{"formula": "cubic CoAl", "sg": "Pm-3m", "case": "interstitial C diffusion, CH₄/H₂ atmosphere at 1 bar per gas, treated as a dilute solid solution with no compound precipitation", "xc": "r²SCAN + harmonic transition-state theory", "remark": "not checked against measurements; run without spin, though r2SCAN would give the crystal moments", "common logarithm of the permeability coefficient in atoms per metre per second at 100 °C": -45.4, "common logarithm of the permeability coefficient in atoms per metre per second at 400 °C": -12.8, "common logarithm of the permeability coefficient in atoms per metre per second at 800 °C": 2.6}
{"formula": "WN", "sg": "Pm-3m", "case": "H migration by the interstitial mechanism, no tunneling, under 1 bar of H2, as if the solution stayed dilute and no compound formed", "xc": "RPBE + harmonic transition-state theory on rescaled r²SCAN geometries and vibrations", "remark": "not checked against measurements", "common logarithm of the permeability coefficient in atoms per metre per second at 100 °C": -6.1, "common logarithm of the permeability coefficient in atoms per metre per second at 400 °C": 5.3, "common logarithm of the permeability coefficient in atoms per metre per second at 800 °C": 10.7}
{"formula": "ZrN", "sg": "Fm-3m", "case": "F migration by the interstitial mechanism, under 1 bar of F2, as if the solution stayed dilute and no compound formed", "xc": "r²SCAN+rVV10 + harmonic transition-state theory on rescaled r²SCAN geometries and vibrations", "remark": "not checked against measurements", "common logarithm of the permeability coefficient in atoms per metre per second at 400 °C": 6.2, "common logarithm of the permeability coefficient in atoms per metre per second at 800 °C": 10.6}
{"formula": "Ru", "sg": "P63/mmc", "case": "Cl migration by the interstitial mechanism, in the fastest direction, nearly isotropic, under 1 bar each of HCl and H2, as if the solution stayed dilute and no compound formed", "xc": "r²SCAN+rVV10 + harmonic transition-state theory on rescaled r²SCAN geometries and vibrations", "remark": "not checked against measurements; the small cell strains the interstitial, raising its energy; the small cell strains the saddle, raising its energy", "common logarithm of the permeability coefficient in atoms per metre per second at 100 °C": -99.6, "common logarithm of the permeability coefficient in atoms per metre per second at 400 °C": -47.6, "common logarithm of the permeability coefficient in atoms per metre per second at 800 °C": -23.4}
{"formula": "cubic Rh", "sg": "Fm-3m", "case": "interstitial P diffusion, PH₃/H₂ atmosphere at 1 bar per gas, treated as a dilute solid solution with no compound precipitation", "xc": "r²SCAN+rVV10 + harmonic transition-state theory on rescaled r²SCAN geometries and vibrations", "remark": "not checked against measurements; the small cell strains the saddle, raising its energy", "common logarithm of the permeability coefficient in atoms per metre per second at 100 °C": -14.8, "common logarithm of the permeability coefficient in atoms per metre per second at 400 °C": 2.1, "common logarithm of the permeability coefficient in atoms per metre per second at 800 °C": 10.0}
{"formula": "orthorhombic TiSi", "sg": "Pnma", "case": "interstitial O diffusion, along [010], the fastest diffusion direction, p(H₂O) = p(H₂) = 1 bar, assuming a dilute solution and no compound formation", "xc": "r²SCAN + harmonic transition-state theory", "remark": "not checked against measurements", "common logarithm of the permeability coefficient in atoms per metre per second at 100 °C": -2.4, "common logarithm of the permeability coefficient in atoms per metre per second at 400 °C": 7.6, "common logarithm of the permeability coefficient in atoms per metre per second at 800 °C": 12.4}
{"formula": "orthorhombic RhSi", "sg": "Pnma", "case": "interstitial O diffusion, along [010], where transport is fastest, 1 bar O₂ atmosphere, treated as an ideal dilute solution without compound formation", "xc": "RPBE + harmonic transition-state theory on rescaled r²SCAN geometries and vibrations", "remark": "not checked against measurements; rough, as the barrier is comparable to kT", "common logarithm of the permeability coefficient in atoms per metre per second at 100 °C": 6.8, "common logarithm of the permeability coefficient in atoms per metre per second at 400 °C": 11.5, "common logarithm of the permeability coefficient in atoms per metre per second at 800 °C": 13.8}
{"formula": "tetragonal CuAl₂", "sg": "I4/mcm", "case": "interstitial N diffusion, along [001], the fastest diffusion direction, p(NH₃) = p(H₂) = 1 bar, assuming a dilute solution and no compound formation", "xc": "PBEsol + harmonic transition-state theory on rescaled r²SCAN geometries and vibrations", "remark": "not checked against measurements; beyond the dilute limit, so only a formal value", "common logarithm of the permeability coefficient in atoms per metre per second at 100 °C": 7.8, "common logarithm of the permeability coefficient in atoms per metre per second at 400 °C": 15.0, "common logarithm of the permeability coefficient in atoms per metre per second at 800 °C": 18.5}
{"formula": "cubic Ni₃Al", "sg": "Pm-3m", "case": "interstitial Cl diffusion, Cl₂ atmosphere at 1 bar, treated as a dilute solid solution with no compound precipitation", "xc": "PBEsol + harmonic transition-state theory on rescaled r²SCAN geometries and vibrations", "remark": "not checked against measurements; run without spin, though r2SCAN would give the crystal moments; the small cell strains the interstitial, raising its energy; the small cell strains the saddle, raising its energy", "common logarithm of the permeability coefficient in atoms per metre per second at 100 °C": -49.2, "common logarithm of the permeability coefficient in atoms per metre per second at 400 °C": -19.5, "common logarithm of the permeability coefficient in atoms per metre per second at 800 °C": -5.6}
{"formula": "Ta", "sg": "Im-3m", "case": "Cl migration by the interstitial mechanism, under 1 bar each of HCl and H2, as if the solution stayed dilute and no compound formed", "xc": "RPBE + harmonic transition-state theory on rescaled r²SCAN geometries and vibrations", "remark": "not checked against measurements", "common logarithm of the permeability coefficient in atoms per metre per second at 100 °C": -37.1, "common logarithm of the permeability coefficient in atoms per metre per second at 400 °C": -13.0, "common logarithm of the permeability coefficient in atoms per metre per second at 800 °C": -1.8}
{"formula": "cubic W", "sg": "Pm-3n", "case": "interstitial F diffusion, F₂ atmosphere at 1 bar, treated as a dilute solid solution with no compound precipitation", "xc": "RPBE + harmonic transition-state theory on rescaled r²SCAN geometries and vibrations", "remark": "not checked against measurements", "common logarithm of the permeability coefficient in atoms per metre per second at 100 °C": -23.8, "common logarithm of the permeability coefficient in atoms per metre per second at 400 °C": -5.4, "common logarithm of the permeability coefficient in atoms per metre per second at 800 °C": 3.2}
{"formula": "cubic Cu", "sg": "Fm-3m", "case": "interstitial He diffusion, He partial pressure 1 bar, ideal dilute solution model, compounds not considered", "xc": "RPBE + harmonic transition-state theory on rescaled r²SCAN geometries and vibrations", "remark": "not checked against measurements; rough, as the barrier is comparable to kT", "common logarithm of the permeability coefficient in atoms per metre per second at 100 °C": -38.9, "common logarithm of the permeability coefficient in atoms per metre per second at 400 °C": -14.2, "common logarithm of the permeability coefficient in atoms per metre per second at 800 °C": -2.7}
{"formula": "cubic Ir", "sg": "Fm-3m", "case": "interstitial He diffusion, He partial pressure 1 bar, ideal dilute solution model, compounds not considered", "xc": "r²SCAN + harmonic transition-state theory", "remark": "not checked against measurements", "common logarithm of the permeability coefficient in atoms per metre per second at 100 °C": -76.2, "common logarithm of the permeability coefficient in atoms per metre per second at 400 °C": -34.9, "common logarithm of the permeability coefficient in atoms per metre per second at 800 °C": -15.9}
{"formula": "cubic NiAl", "sg": "Pm-3m", "case": "interstitial S diffusion, H₂S/H₂ atmosphere at 1 bar per gas, treated as a dilute solid solution with no compound precipitation", "xc": "RPBE + harmonic transition-state theory on rescaled r²SCAN geometries and vibrations", "remark": "not checked against measurements; the small cell strains the saddle, raising its energy", "common logarithm of the permeability coefficient in atoms per metre per second at 100 °C": -40.6, "common logarithm of the permeability coefficient in atoms per metre per second at 400 °C": -13.6, "common logarithm of the permeability coefficient in atoms per metre per second at 800 °C": -1.0}
{"formula": "cubic TiN", "sg": "Fm-3m", "case": "interstitial F diffusion, F₂ atmosphere at 1 bar, treated as a dilute solid solution with no compound precipitation", "xc": "r²SCAN + harmonic transition-state theory", "remark": "not checked against measurements", "common logarithm of the permeability coefficient in atoms per metre per second at 100 °C": -29.2, "common logarithm of the permeability coefficient in atoms per metre per second at 400 °C": -8.1, "common logarithm of the permeability coefficient in atoms per metre per second at 800 °C": 1.8}
{"formula": "cubic RuAl", "sg": "Pm-3m", "case": "interstitial C diffusion, CH₄/H₂ atmosphere at 1 bar per gas, treated as a dilute solid solution with no compound precipitation", "xc": "RPBE + harmonic transition-state theory on rescaled r²SCAN geometries and vibrations", "remark": "not checked against measurements", "common logarithm of the permeability coefficient in atoms per metre per second at 100 °C": -23.4, "common logarithm of the permeability coefficient in atoms per metre per second at 400 °C": -0.5, "common logarithm of the permeability coefficient in atoms per metre per second at 800 °C": 10.4}
{"formula": "Mo", "sg": "Im-3m", "case": "P migration by the interstitial mechanism, under 1 bar of P2, as if the solution stayed dilute and no compound formed", "xc": "r²SCAN + harmonic transition-state theory", "remark": "not checked against measurements; the barrier differs much at the rougher settings that chose the path", "common logarithm of the permeability coefficient in atoms per metre per second at 100 °C": -27.8, "common logarithm of the permeability coefficient in atoms per metre per second at 400 °C": -7.9, "common logarithm of the permeability coefficient in atoms per metre per second at 800 °C": 1.4}
{"formula": "cubic Nb", "sg": "Im-3m", "case": "interstitial C diffusion, CH₄/H₂ atmosphere at 1 bar per gas, treated as a dilute solid solution with no compound precipitation", "xc": "RPBE + harmonic transition-state theory on rescaled r²SCAN geometries and vibrations", "remark": "the same calculation in r2SCAN missed its lab check on diffusivities; beyond the dilute limit, so only a formal value", "common logarithm of the permeability coefficient in atoms per metre per second at 100 °C": 7.8, "common logarithm of the permeability coefficient in atoms per metre per second at 400 °C": 16.8, "common logarithm of the permeability coefficient in atoms per metre per second at 800 °C": 21.1}
{"formula": "trigonal Ta₂N", "sg": "P-31m", "case": "interstitial F diffusion, in the (001) plane, along the fastest direction, HF and H₂ at 1 bar each, hypothetical dilute solid solution with no compound phases", "xc": "r²SCAN + harmonic transition-state theory", "remark": "not checked against measurements; reaching this path from the most stable site may cost more", "common logarithm of the permeability coefficient in atoms per metre per second at 100 °C": -27.2, "common logarithm of the permeability coefficient in atoms per metre per second at 400 °C": -7.4, "common logarithm of the permeability coefficient in atoms per metre per second at 800 °C": 1.8}
{"formula": "cubic RuSi", "sg": "Pm-3m", "case": "interstitial O diffusion, H₂O/H₂ atmosphere at 1 bar per gas, treated as a dilute solid solution with no compound precipitation", "xc": "r²SCAN+rVV10 + harmonic transition-state theory on rescaled r²SCAN geometries and vibrations", "remark": "not checked against measurements; reaching this path from the most stable site may cost more", "common logarithm of the permeability coefficient in atoms per metre per second at 100 °C": -40.3, "common logarithm of the permeability coefficient in atoms per metre per second at 400 °C": -13.2, "common logarithm of the permeability coefficient in atoms per metre per second at 800 °C": -0.5}
{"formula": "cubic PtAl₂", "sg": "Fm-3m", "case": "interstitial Cl diffusion, HCl/H₂ atmosphere at 1 bar per gas, treated as a dilute solid solution with no compound precipitation", "xc": "r²SCAN+rVV10 + harmonic transition-state theory on rescaled r²SCAN geometries and vibrations", "remark": "not checked against measurements; a lower, broken-up form of the interstitial isn't counted; an unconverged hop may be higher; the barrier differs much at the rougher settings that chose the path", "common logarithm of the permeability coefficient in atoms per metre per second at 100 °C": -29.5, "common logarithm of the permeability coefficient in atoms per metre per second at 400 °C": -8.4, "common logarithm of the permeability coefficient in atoms per metre per second at 800 °C": 1.5}
{"formula": "Pt", "sg": "Fm-3m", "case": "Cl migration by the interstitial mechanism, under 1 bar each of HCl and H2, as if the solution stayed dilute and no compound formed", "xc": "PBEsol + harmonic transition-state theory on rescaled r²SCAN geometries and vibrations", "remark": "not checked against measurements; run without spin, though r2SCAN would give the crystal moments; the small cell strains the interstitial, raising its energy; the small cell strains the saddle, raising its energy", "common logarithm of the permeability coefficient in atoms per metre per second at 100 °C": -81.7, "common logarithm of the permeability coefficient in atoms per metre per second at 400 °C": -37.6, "common logarithm of the permeability coefficient in atoms per metre per second at 800 °C": -17.1}
{"formula": "orthorhombic TiSi₂", "sg": "Fddd", "case": "interstitial B diffusion, a shortest and c longest, fastest direction ∥ [010], B₂H₆ and H₂ partial pressures of 1 bar each, dilute-solution approximation, neglecting compound formation", "xc": "r²SCAN + harmonic transition-state theory", "remark": "not checked against measurements", "common logarithm of the permeability coefficient in atoms per metre per second at 100 °C": -2.3}
{"formula": "cubic Au", "sg": "Fm-3m", "case": "interstitial H diffusion, over-barrier hopping only, P_H₂ = 1 bar, extrapolated from the dilute limit, compound precipitation ignored", "xc": "r²SCAN+rVV10 + harmonic transition-state theory on rescaled r²SCAN geometries and vibrations", "remark": "the same calculation in r2SCAN missed its lab check on activation energies", "common logarithm of the permeability coefficient in atoms per metre per second at 100 °C": 6.1, "common logarithm of the permeability coefficient in atoms per metre per second at 400 °C": 12.0, "common logarithm of the permeability coefficient in atoms per metre per second at 800 °C": 14.9}
{"formula": "Pd", "sg": "Fm-3m", "case": "S migration by the interstitial mechanism, under 1 bar of S2, as if the solution stayed dilute and no compound formed", "xc": "r²SCAN+rVV10 + harmonic transition-state theory on rescaled r²SCAN geometries and vibrations", "remark": "not checked against measurements; run without spin, though r2SCAN would give the crystal moments; beyond the dilute limit, so only a formal value", "common logarithm of the permeability coefficient in atoms per metre per second at 100 °C": 9.5, "common logarithm of the permeability coefficient in atoms per metre per second at 400 °C": 13.1}
{"formula": "cubic Ni", "sg": "Fm-3m", "case": "interstitial N diffusion, ferromagnetic, NH₃ and H₂ partial pressures of 1 bar each, assuming a dilute solution and no compound formation", "xc": "RPBE + harmonic transition-state theory", "remark": "this method missed its lab check on diffusivities", "common logarithm of the permeability coefficient in atoms per metre per second at 100 °C": -15.0, "common logarithm of the permeability coefficient in atoms per metre per second at 400 °C": 2.4, "common logarithm of the permeability coefficient in atoms per metre per second at 800 °C": 10.6}
{"formula": "orthorhombic MoN", "sg": "Pnma", "case": "interstitial H diffusion, fastest diffusion direction [010], 1 bar H₂, dilute limit assumed, tunneling and compound formation neglected", "xc": "RPBE + harmonic transition-state theory on rescaled r²SCAN geometries and vibrations", "remark": "not checked against measurements; the defect's cell may have distorted, which slightly raises its energy", "common logarithm of the permeability coefficient in atoms per metre per second at 100 °C": -19.6, "common logarithm of the permeability coefficient in atoms per metre per second at 400 °C": -2.2, "common logarithm of the permeability coefficient in atoms per metre per second at 800 °C": 5.9}
{"formula": "Mo3Al", "sg": "Pm-3n", "case": "F migration by the interstitial mechanism, under 1 bar of F2, as if the solution stayed dilute and no compound formed", "xc": "r²SCAN + harmonic transition-state theory", "remark": "not checked against measurements", "common logarithm of the permeability coefficient in atoms per metre per second at 100 °C": -2.5, "common logarithm of the permeability coefficient in atoms per metre per second at 400 °C": 6.6, "common logarithm of the permeability coefficient in atoms per metre per second at 800 °C": 10.9}
{"formula": "TiAlN2", "sg": "I41/amd", "case": "F migration by the interstitial mechanism, at rest F takes a site of N and pushes that atom out, in the fastest direction, along [001], under 1 bar each of HF and H2, as if the solution stayed dilute and no compound formed", "xc": "RPBE + harmonic transition-state theory on rescaled r²SCAN geometries and vibrations", "remark": "not checked against measurements; reaching this path from the most stable site may cost more", "common logarithm of the permeability coefficient in atoms per metre per second at 100 °C": -59.4, "common logarithm of the permeability coefficient in atoms per metre per second at 400 °C": -25.4, "common logarithm of the permeability coefficient in atoms per metre per second at 800 °C": -9.3}
{"formula": "ZrSi2", "sg": "Cmcm", "case": "H migration by the interstitial mechanism, no tunneling, in the fastest direction, along [100], under 1 bar of H2, as if the solution stayed dilute and no compound formed", "xc": "r²SCAN + harmonic transition-state theory", "remark": "not checked against measurements", "common logarithm of the permeability coefficient in atoms per metre per second at 100 °C": 1.5, "common logarithm of the permeability coefficient in atoms per metre per second at 400 °C": 9.5, "common logarithm of the permeability coefficient in atoms per metre per second at 800 °C": 13.2}
{"formula": "hexagonal Zr", "sg": "P6₃/mmc", "case": "interstitial N diffusion, direction of maximum diffusivity, only weakly anisotropic, in 1 bar NH₃ + 1 bar H₂, extrapolated from the dilute limit ignoring compound formation", "xc": "r²SCAN + harmonic transition-state theory", "remark": "this method missed its lab check on diffusivities; beyond the dilute limit, so only a formal value", "common logarithm of the permeability coefficient in atoms per metre per second at 100 °C": 38.0, "common logarithm of the permeability coefficient in atoms per metre per second at 400 °C": 31.7, "common logarithm of the permeability coefficient in atoms per metre per second at 800 °C": 29.1}
{"formula": "hexagonal Ti", "sg": "P6₃/mmc", "case": "interstitial F diffusion, direction of maximum diffusivity, only weakly anisotropic, in 1 bar HF + 1 bar H₂, extrapolated from the dilute limit ignoring compound formation", "xc": "r²SCAN + harmonic transition-state theory", "remark": "not checked against measurements; beyond the dilute limit, so only a formal value", "common logarithm of the permeability coefficient in atoms per metre per second at 100 °C": 13.6, "common logarithm of the permeability coefficient in atoms per metre per second at 400 °C": 15.7, "common logarithm of the permeability coefficient in atoms per metre per second at 800 °C": 16.8}